Simulation summary

- bare Cu(111) versus amorphous Al2O3 with 7.2 OH per nm², initial uptake of isopropoxodimethylaluminium after the inhibitor (dimethylamino)trimethylsilane (100 Pa; a layer with a one-molecule gap in each cell wherever it stays), precursor at 10 Pa: transition-state theory on optB88-vdW//r2SCAN+rVV10 (no better than guessing on published processes) (remark: r2SCAN+rVV10 missed its lab check on sticking probabilities; first steps on ideal surfaces, not a film's selectivity; one patch of a glass that a learned potential made; the slab has a lower form; this approach missed its lab check on selectivity) log10 of the Cu(111)/Al2O3 uptake rate ratio at 150 °C -0.1